First-principles data

gaseous Co(CO)2(NO)(NMe3)
functional: PBE0-D3(BJ)
r(Co-C) between the central atom and the ligand: 1.794 Å
shortest Co-N bond length (center to ligand): 1.686 Å
maximum centre–ligand Co–N bond distance: 2.117 Å
q_IAO of the central Co: 0.74 e
net atomic charge of the central cobalt atom by Bader partitioning: 0.79 e

pristine TiN(100), reaction [C4H9O3P]H* + MoO2Cl2 → [C4H9O3P]MoOCl2(OH)* at a full inhibitor layer of butylphosphonic acid (bound by BuPO3H2 → PC4H10O3* + ½ H2; 5.6 per nm²), 1.78 nm² cell, gas at 10 Pa
functional: transition-state theory on optB88-vdW//r2SCAN+rVV10
remark: not checked against measurements; a higher saddle may lie on the way; the product can fall back, so it assumes a further step that takes 1 s; with estimated vibrations
common logarithm of the net per-site reaction rate in s⁻¹ at 250 °C, competition from other reactions ignored: -36.4
common logarithm of the net per-site reaction rate in s⁻¹ at 400 °C, competition from other reactions ignored: -31.7
common logarithm of the net per-site reaction rate in s⁻¹ at 550 °C, competition from other reactions ignored: -28.7

two-atom system of uncharged Nb and Ir in free space, lowest electronic state found, spin-unrestricted
functional: scalar-relativistic r2SCAN
remark: spin-contaminated, so the true ground state's may differ
twice the total spin projection (2S_z) at 0.35 Å: 0.00
twice the total spin projection (2S_z) at 0.4 Å: 0.00
twice the total spin projection (2S_z) at 1.2 Å: 0.00

product complex of the gas-phase reaction Hf(CH3)2Cp2 + SiF(OSiH3)3 → Hf(CH3)Cp2F + Si(CH3)(OSiH3)3, singlet; second reactant: a molecular model of a fluoride; surface modeled: silica
functional: ωB97M-V//ωB97X-D3(BJ)
remark: not checked against measurements
enthalpy minus the summed enthalpies of the isolated reactants, all at 298 K: -111.3 kJ mol⁻¹

amorphous indium zinc oxide with an atomic In:Zn ratio of 1:1, Zn atom (bonded to 4 O at 1.94 to 2.04 Å), defect-free, quenched sample 4
functional: r2SCAN with semicore states
remark: such values missed their lab check; a learned potential made the glass
⁶⁷Zn quadrupole coupling constant (C_Q): 15.9 MHz

alpha-Al2O3, complex of F at the O position and N at the O position, charge 0
functional: r2SCAN meta-GGA
remark: such values missed their lab check, which had only other elements
Al 2p ΔBE (initial state, defective minus perfect crystal, 2-atom average at 1.6 Å from the defect center): -0.37 eV
initial-state Al 2p core-level binding-energy shift relative to the perfect crystal (single atom 2.3 Å from the defect center, lower value of the 2 inequivalent sites at that distance): -0.63 eV
initial-state chemical shift of the aluminum 2p binding energy, referenced to the perfect lattice, for the atom with the higher value of 2 distinct kinds lying 2.3 Å from the centre of the defect: 0.41 eV
Al 2p EB(defective) − EB(pristine) in the initial-state picture for an atom 3.0 Å from the defect centre: 0.37 eV
Al 2p EB(defective) − EB(pristine) in the initial-state picture for an atom 3.1 Å from the defect centre: -0.51 eV

CO* → C* + O* on the Si-terminated (10-12) surface of TaSi2
functional: harmonic transition-state theory on rev-vdW-DF2
remark: this method missed its lab check on barriers; the surface itself rearranges
log10 of the reverse rate constant in s⁻¹ at 300 °C, per site at unit coverages: -4.2

gaseous SnMe(CF3), name: methyl(trifluoromethyl)tin
functional: ωB97M-V//ωB97X-D3(BJ)
E(cation, optimized) − E(cation, neutral geometry): -0.42 eV
E(anion, optimized) − E(anion, neutral geometry): -0.11 eV